First-principles data

## V6MoFe intermetallic in Pm-3
WC results
electronic DOS in a window of about ±0.4 eV centered on the Fermi energy: 1.119 states/eV per atom